* Mg9Zn2As4Te5 (space group R-3m), (01-18) surface: r²SCAN+rVV10 ionization energy 5.10 eV
* LiMg3Pt2Ga2 (space group P3m1), (0001) surface: DFT (r2SCAN) specific surface energy 0.72 J/m²
* cubic Cs2CaBeCl6 (space group Fm-3m): DFT (r2SCAN) theoretical density 3.34 g/cc, formation energy ΔEcp relative to the most competing phases 159 meV/atom, atomization energy per atom 3.65 eV/atom
* Ba4Zn2O (space group P4/mmm), (001) surface: RPBE DFT-RPBE adsorption energy E_ads of N -0.58 eV
* tetragonal RbZnSb (space group P4/nmm): r²SCAN+rVV10 heat of formation -0.44 eV/atom
* tetragonal Ti2Ge (space group P4/nmm): DFT (r2SCAN) largest atom-resolved magnetic moment 0.65 Bohr magnetons, saturation magnetisation μ_0M_s 0.00 T, magnitude of the spin polarization at the Fermi level 0.00 %, energy of the lowest non-ferromagnetic order relative to the ferromagnetic state -7 meV per magnetic atom
* tetragonal Nb3Au (space group P4/mmm): DFT (r2SCAN) calculated E_gap 0.00 eV [lab value: Nb3Au (A15, Pm-3n): band gap 0 eV (a metal, no gap)]
* AlTiTaO6 (space group P42nm), interstitial F: r²SCAN, against HSE06's band edges position of the defect's donor level below E_CBM 2.04 eV, acceptor ionization energy 1.62 eV, depth of the deepest CTL from the closest band edge 1.62 eV
* monoclinic KBa3MgTa3N8 (space group P2_1/c): DFT (r2SCAN) volume 18.3 Å^3/atom
* cubic Ba4Mo3Se7 (space group Fm-3m): DFT (r2SCAN) theoretical density 5.58 g/cc, formation energy ΔEcp relative to the most competing phases 131 meV/atom, atomization energy per atom 4.54 eV/atom
* matlockite PbClF: r²SCAN+rVV10 heat of formation -2.09 eV/atom [lab value: formation enthalpy -534.7 kJ/mol (298 K)]
* monoclinic Y2Cu3O6 (space group C2/m): r²SCAN+U largest atom-resolved magnetic moment 0.61 Bohr magnetons, saturation magnetisation μ_0M_s 0.00 T, energy of the lowest non-ferromagnetic order relative to the ferromagnetic state -120 meV per magnetic atom